A Sb substitutional on Sn (SbSn) in Bi2 Ca1 O6 Sn1 (R3) (1 in 4) was studied in MACE-MPA-0 (machine-learned potential), where its energy of substitution equals 0.79 eV.
Al6 Co5 Ni1 (Immm) was studied in DFT-r2SCAN, where its spin polarisation near the Fermi level equals 45.13 % and its maximum spin magnetic moment on a single atom equals 0.607 μ_B.
the Pt1 Rh3 (100) surface (I4/mmm) (5.7 Å film) was studied in HISS, where its theoretical band gap equals 0.00 eV.
Within WC, a neutral Ti-on-Pd antisite (TiPd) (14-fold site) in Pd4 Ti3 (R3̄) (28-atom cell, Pd-rich) (remark: doubtful: it includes the strain energy of another functional's geometry) is found to have an E_form of 2.26 eV.
Nb1 Ni1 Sn1 (F4̄3m) was studied in DFT-PBEsol, where its bulk modulus equals 159 GPa.
The (10-10) surface of NbIrIn (P-62m) (6.7 Å film) was studied in DFT-PBEsol, where its DOS within ~0.2 eV of E_F equals 0.886 states/eV per atom.
Within DFT-r2SCAN, a neutral Y vacancy in YRhBi2 (P4/nmm) (32-atom cell, from the pure elements) (remark: doubtful) is found to have an E_form of 2.92 eV.
A neutral Mo vacancy (next to 7 Ta and 1 W) in Ta5WMo6 (Immm) (24-atom cell, from the pure elements) was studied in GAM (remark: doubtful: it includes the strain energy of another functional's geometry), where its E_form equals 5.34 eV.
Within DFT (LDA), a 2D form of S4 Sn1 W1 (Pmmn) (3 layers) is found to have an electron work function of 6.06 eV.
Within rVV10, a neutral vanadium-on-I antisite in I6 Nb1 V1 (P3̄1m) (24-atom cell) (remark: doubtful: the moment doesn't fit the electron count, so bands are partly filled on this k-mesh) is found to have a DOS within ~0.4 eV of E_F of 0.664 states/eV per atom, a spin polarisation near the Fermi level of 6.27 %, a net spin magnetization integrated over the cell of 3.554 μ_B and a maximum spin magnetic moment on a single atom of 2.393 μ_B.
VHf2Se2S4 (C2/m) was studied in DFT-HSE06, where its net magnetization equals 0.11 μ_B/atom.
Within DFT-PBEsol, Cu1 Ga1 Sr2 (R3m) (remark: without LO-TO splitting) is found to have a highest-frequency Γ mode without LO–TO splitting of 183 cm^-1.
Within EAM (force field), the (100) surface of CoPtCu2 (I4/mmm) (5.5 Å film) is found to have a surface formation energy of 2.23 J/m2.
InGaSb2Se2Te4 (Pm) was studied in rev-vdW-DF2, where its average distance between In and its 6 nearest neighbours equals 2.971 angstrom and its average distance between Ga and its 6 nearest neighbours equals 2.938 angstrom.
Within DFT-PBEsol, a Ta substitutional on Sc (TaSc) in Hf1 Ir2 Sc1 (P4/mmm) (1 in 8) (remark: doubtful) is found to have a DOS within ~0.4 eV of E_F of 0.670 states/eV per atom.
Within DFT-PBEsol, the Cs4 H5 K1 (112̄0) surface (R3̄m) (8.6 Å film) is found to have a theoretical smallest direct gap of 2.194 eV.
Hf2 Pb1 Pt1 (P4/mmm) was studied in DFT-PBEsol, where its theoretical band gap equals 0.00 eV.
Within DFT-HSE06, a (100) surface slab of Nb3 Ti7 (about 13 Å thick (on the ordered crystal's own axes), with Ta for the outermost Ti) is found to have an electron work function of 3.69 eV.
A neutral Ge vacancy (site 11 of 12) in SnGe12Si3 (P3m1) (64-atom cell, from the pure elements) was studied in SG4 (remark: doubtful: it includes the strain energy of another functional's geometry), where its E_form equals 2.30 eV.
Within MS-PBEl, the (110) surface of Pt4Pd4Bi (I4/mmm) (12.0 Å film) is found to have a DOS within ~0.2 eV of E_F of 1.122 states/eV per atom.
A neutral Re interstitial (Reᵢ) in Mo3 Re1 S4 Se4 (Imm2) (24-atom cell, from the pure elements) was studied in DFT-r2SCAN (remark: doubtful: it includes the strain energy of another functional's geometry), where its E_form equals 3.96 eV.
As4 Au1 Ca2 Pd3 (P4̄m2) was studied in r2SCAN+SOC, where its DOS within ~0.4 eV of E_F equals 0.342 states/eV per atom.
Within DFT-HSE06, a Ce substitutional on Ba (CeBa) in cubic perovskite BaMoO₃ (12.5% Ce) is found to have a DOS within ~0.4 eV of E_F of 0.348 states/eV per atom.
Within PBEsol+DMFT, the Fe2 V1 W1 (110) surface (P4/mmm) (7.8 Å film) is found to have a largest long-lived d-shell local moment in the paramagnetic state of 0.456 μ_B, a max. d-shell μ_inst of 1.972 μ_B and a quasiparticle mass enhancement factor m*/m_b of 1.447.
A neutral F interstitial in SrCaGa4O8 (Imm2) (28-atom cell, from the pure elements) was studied in DFT-r2SCAN, where its E_form equals -1.14 eV.
An Al substitutional on Co (AlCo) in B2 Ce1 Co3 (P6/mmm) (1 in 18) was studied in DFT-r2SCAN, where its cell parameter a equals 5.038 angstrom, its lattice constant c equals 2.988 angstrom, its doped-site bond distance d_avg, averaged over the 4 nearest neighbours equals 2.264 angstrom and its relative variation of the volume per atom equals 1.154 %.
A neutral Au-on-Ta antisite (AuTa) in Au2 Cu1 Ta1 (P4/mmm) (32-atom cell) was studied in DFT-r2SCAN, where its DOS within ~0.4 eV of E_F equals 0.519 states/eV per atom.
Within rVV10, Hf1 Mn3 Nb1 Ti1 (I4/mmm) (remark: doubtful: it includes the strain energy of another functional's geometry) is found to have a ΔH_mix relative to Ti₂NbMn₃ (P4/mmm) and Hf₂NbMn₃ (P4/mmm) of 19.61 meV/atom.
Within DFT-HSE06, a Sb substitutional on Zn (SbZn) in I2 O2 Sr2 Zn1 (C2/m) (1 in 6) is found to have a cell parameter a of 11.85 angstrom, a lattice constant b of 4.176 angstrom, a lattice constant c of 8.612 angstrom, a doped-site bond distance d_avg, averaged over the 2 nearest neighbours of 2.126 angstrom and a relative variation of the volume per atom of 1.440 %.
Within optB88-vdW, an Ag substitutional on Zn (AgZn) in zinc indium selenide (I4₁/amd) (1 in 4) (remark: doubtful: it includes the strain energy of another functional's geometry) is found to have an energy of substitution of 1.43 eV.
Within DFT-r2SCAN, a Lu substitutional on La (LuLa) (next to 3 As, 2 Bi and 1 Te) in As3 Bi1 La6 Te2 (P1̄) (1 in 18) is found to have a DOS within ~0.4 eV of E_F of 0.374 states/eV per atom.
LaNi2In (P63/mmc) was studied in DFT-PBEsol, where its DOS within ~0.2 eV of E_F equals 0.676 states/eV per atom, its Hill shear modulus equals 32.44 GPa, its VRH Young's modulus equals 84.91 GPa, its elastic stiffness coefficient c11 equals 141.1 GPa, its elastic stiffness coefficient c12 equals 79.80 GPa and its elastic stiffness coefficient c13 equals 41.81 GPa.